Calculated properties

When the (11-20) Ga₂Al₂P₃As surface (P3m1) (film thickness 9.7 Å) is calculated with r²SCAN+D4, the electron affinity is 3.8 eV.

We ran WC on the Ti_Sc defect in ScCuZrSe₄ (Imma) (1 of 4 replaced) (remark: doubtful) and found that its net spin moment of the cell is 0.453 μB and its largest spin moment on one atom is 0.261 μB.

When TaRuCoZn (F-43m) is calculated with r²SCAN, the volume is 14 Å³/atom.

When the V_N⁰ defect (site 7 of 8) in In₂GaAl₅N₈ (Cm) (supercell size: 32 atoms, reference: pure elements) is calculated with r²SCAN+rVV10, the defect formation energy is 4.5 eV.

We ran r²SCAN on the V_Ti⁰ defect (next to 12 Al) in Ti₃CoAl₈ (P2/m) (calculated in a cell of 24 atoms) and found that its density of states within about 0.4 eV of the Fermi level is 0.521 states/eV per atom.

We ran PET-OMat-S (machine-learned potential) on La₃YRu₄Pb₄Si₄ (Cm) and found that its shear modulus (Hill average) is 29.64 GPa, its Young's modulus (Hill average) is 79.87 GPa, its highest zone-centre vibration of the computed cell is 403.1 cm⁻¹, its energy of mixing from LaRuPbSi and YRuPbSi in the P21/m structure is 4.871 meV/atom, its Poisson's ratio (Hill average) is 0.347 and its longitudinal speed of sound in a polycrystal is 3.845 km/s.

We ran GGA-PBEsol on the Pt_Rh defect in LaRh₂Zn₃ (P6/mmm) (1 of 12 replaced) and found that its lattice constant a is 5.362 Å, its lattice constant c is 4.117 Å, its mean distance from the doped site to its 6 nearest neighbours is 2.591 Å and its change in volume per atom is 0.406 %.

We ran r²SCAN on the Mg_Al defect in Al₂MnWO₈ (Cmmm) (1 of 4 replaced) and found that its calculated widest gap near the Fermi level is 0.836 eV and its calculated gap between filled and empty levels is 0.000 eV.

We ran r²SCAN+D3(BJ) on the Sᵢ⁰ defect in Pt₅S₄Se₆ (P-3m1) (calculated in a cell of 45 atoms) and found that its largest shift of a host atom is 0.660 Å.

We ran rVV10 on an ultrathin sheet of Zr₂SSe₃ (Pmn2₁) (2L) (remark: doubtful) and found that its electron affinity is 5.3 eV.

When Ta substituting for W in Nb4W2RuCu (R-3m) (1 in 8) is calculated with r²SCAN+SOC, the density of states within about 0.4 eV of the Fermi level is 0.560 states/eV per atom.

We ran BEEF-vdW on the (010) VNbO₄ surface (Cmm2) (film thickness 10.0 Å) and found that its density of states within about 0.2 eV of the Fermi level is 0.440 states/eV per atom, its spin polarisation near the Fermi level is 92.67 % and its largest spin moment on one atom is 1.635 μB.